Simulation summary

| Compound | System | Theory | Remark | Rate coefficient for ionization by electron impact (Maxwell–Boltzmann distribution, k_BT_e = 2 eV) [m³/s] | Rate coefficient for ionization by electron impact (Maxwell–Boltzmann distribution, k_BT_e = 3 eV) [m³/s] | Rate coefficient for ionization by electron impact (Maxwell–Boltzmann distribution, k_BT_e = 5 eV) [m³/s] | Rate coefficient for ionization by electron impact (Maxwell–Boltzmann distribution, k_BT_e = 10 eV) [m³/s] |
|---|---|---|---|---|---|---|---|
| gaseous GeH2Me2 | name: dimethylgermane | binary-encounter-Bethe (BEB) theory on G0W0 levels//ωB97X-D3(BJ) | not checked against measurements | 2.1e-16 | 2e-15 | 1.5e-14 | 7.8e-14 |
| gaseous GaCl3(C2H4) | name: trichloro(ethylene)gallium | binary-encounter-Bethe (BEB) theory on G0W0 levels//ωB97X-D3(BJ) | not checked against measurements | 3.1e-16 | 3.1e-15 | 2.3e-14 | 1.2e-13 |
| gaseous Si(iPr)F2 | name: difluoro(isopropyl)silicon | binary-encounter-Bethe (BEB) theory on G0W0 levels//ωB97X-D3(BJ) | not checked against measurements | 2.2e-16 | 1.9e-15 | 1.4e-14 | 8e-14 |
| gaseous MoCl2(NCMe)2 | name: bis(acetonitrile)dichloromolybdenum | binary-encounter-Bethe (BEB) theory on G0W0 levels//ωB97X-D3(BJ) | not checked against measurements | 2.2e-15 | 1.2e-14 | 5.8e-14 | 2.4e-13 |
| gaseous GeF(NH2)2 | name: diamidofluorogermanium | binary-encounter-Bethe (BEB) theory on G0W0 levels//ωB97X-D3(BJ) | not checked against measurements | 2.6e-16 | 2e-15 | 1.2e-14 | 6.5e-14 |
| gaseous Cr(CO)5(N2) | name: pentacarbonyl(dinitrogen)chromium | binary-encounter-Bethe (BEB) theory on Hartree-Fock orbitals with an ωB97M-V threshold | not checked against measurements; its ionization threshold is unsure | 5.5e-16 | 3.2e-15 | 1.8e-14 | 9.9e-14 |
| gaseous TaF2(NH2) | name: amidodifluorotantalum | binary-encounter-Bethe (BEB) theory on G0W0 levels//ωB97X-D3(BJ) | not checked against measurements | 1.2e-15 | 5.2e-15 | 2.1e-14 | 8.3e-14 |
| gaseous CrCpF | name: (cyclopentadienyl)fluorochromium | binary-encounter-Bethe (BEB) theory on G0W0 levels//ωB97X-D3(BJ) | not checked against measurements | 5.4e-16 | 3.7e-15 | 2.2e-14 | 1.1e-13 |
| gaseous As(OMe)3 | name: trimethoxyarsine | binary-encounter-Bethe (BEB) theory on G0W0 levels//ωB97X-D3(BJ) | not checked against measurements | 3.2e-16 | 2.9e-15 | 2e-14 | 1.1e-13 |
| gaseous AsH2(SMe) | name: (methanethiolato)arsine | binary-encounter-Bethe (BEB) theory on G0W0 levels//ωB97X-D3(BJ) | not checked against measurements | 5.1e-16 | 3.7e-15 | 2.2e-14 | 1e-13 |
| gaseous SnF2Br2 | name: dibromodifluorotin | binary-encounter-Bethe (BEB) theory on G0W0 levels//ωB97X-D3(BJ) | not checked against measurements | 1.8e-16 | 1.9e-15 | 1.5e-14 | 8.4e-14 |
| gaseous Ir(EtCp)(cod) | name: (1,5-cyclooctadiene)(ethylcyclopentadienyl)iridium | binary-encounter-Bethe (BEB) theory on G0W0 levels//ωB97X-D3(BJ) | not checked against measurements | 2.8e-15 | 1.6e-14 | 8.5e-14 | 3.8e-13 |
| gaseous IrHCl3 | name: trichlorohydridoiridium | binary-encounter-Bethe (BEB) theory on G0W0 levels//ωB97X-D3(BJ) | not checked against measurements | 3.9e-16 | 3.4e-15 | 2.3e-14 | 1.2e-13 |
| gaseous Cu(MeCp)2 | name: bis(methylcyclopentadienyl)copper | binary-encounter-Bethe (BEB) theory on G0W0 levels//ωB97X-D3(BJ) | not checked against measurements | 1.6e-15 | 9.7e-15 | 5.1e-14 | 2.4e-13 |
| gaseous V(NtBu)H3 | name: (tert-butylimido)trihydridovanadium | binary-encounter-Bethe (BEB) theory on Hartree-Fock orbitals with an ωB97M-V threshold | not checked against measurements; its ionization threshold is unsure | 3.1e-16 | 2.8e-15 | 2e-14 | 1.1e-13 |
| gaseous WCl5(NiPr2) | name: pentachloro(diisopropylamido)tungsten | binary-encounter-Bethe (BEB) theory on G0W0 levels//ωB97X-D3(BJ) | not checked against measurements | 9.1e-16 | 8.2e-15 | 5.6e-14 | 3e-13 |
| gaseous Sn(Me-amd)2 | name: bis(N,N'-dimethylacetamidinato)tin | binary-encounter-Bethe (BEB) theory on G0W0 levels//ωB97X-D3(BJ) | not checked against measurements | 2.2e-15 | 1.3e-14 | 6.4e-14 | 2.9e-13 |
| gaseous Te(SH)2 | name: bis(sulfanyl)tellurium | binary-encounter-Bethe (BEB) theory on G0W0 levels//ωB97X-D3(BJ) | not checked against measurements | 8.6e-16 | 5.7e-15 | 3e-14 | 1.3e-13 |
| gaseous HO2 | name: hydroperoxyl radical | binary-encounter-Bethe (BEB) theory on G0W0 levels//ωB97X-D3(BJ) | not checked against measurements | 3.1e-17 | 3.3e-16 | 2.8e-15 | 1.8e-14 |
| gaseous InHF | name: fluorohydridoindium | binary-encounter-Bethe (BEB) theory on G0W0 levels//ωB97X-D3(BJ) | not checked against measurements | 1.9e-16 | 1.3e-15 | 7.8e-15 | 3.9e-14 |
| gaseous Co(CO)2(NO)(thf) | name: dicarbonyl(nitrosyl)(tetrahydrofuran)cobalt | binary-encounter-Bethe (BEB) theory on G0W0 levels//ωB97X-D3(BJ) | not checked against measurements; spin-contaminated | 8.3e-16 | 5.2e-15 | 3e-14 | 1.6e-13 |
| gaseous Ge(SH)3 | name: tris(sulfanyl)germanium | binary-encounter-Bethe (BEB) theory on G0W0 levels//ωB97X-D3(BJ) | not checked against measurements | 7.9e-16 | 5.6e-15 | 3.2e-14 | 1.4e-13 |
| gaseous CaCl2 | name: calcium dichloride | binary-encounter-Bethe (BEB) theory on G0W0 levels//ωB97X-D3(BJ) | not checked against measurements | 3.5e-16 | 3e-15 | 1.9e-14 | 8.9e-14 |
| gaseous MgHCl | name: chlorohydridomagnesium | binary-encounter-Bethe (BEB) theory on G0W0 levels//ωB97X-D3(BJ) | not checked against measurements | 2.2e-16 | 1.9e-15 | 1.2e-14 | 5.9e-14 |
| gaseous Ga(NEt2) | name: (diethylamido)gallium | binary-encounter-Bethe (BEB) theory on G0W0 levels//ωB97X-D3(BJ) | not checked against measurements | 8.4e-16 | 5.2e-15 | 2.8e-14 | 1.3e-13 |
| gaseous FeF(CO)2 | name: dicarbonylfluoroiron | binary-encounter-Bethe (BEB) theory on G0W0 levels//ωB97X-D3(BJ) | not checked against measurements; a ground state's spin is unsure | 2.7e-16 | 1.8e-15 | 1.1e-14 | 6.2e-14 |
| gaseous Sb(OH)3 | name: trihydroxoantimony | binary-encounter-Bethe (BEB) theory on G0W0 levels//ωB97X-D3(BJ) | not checked against measurements | 1.6e-16 | 1.6e-15 | 1.1e-14 | 6.4e-14 |
| gaseous Ru(NMe2)3 | name: tris(dimethylamido)ruthenium | binary-encounter-Bethe (BEB) theory on G0W0 levels//ωB97X-D3(BJ) | not checked against measurements | 2.3e-15 | 1.3e-14 | 6.2e-14 | 2.7e-13 |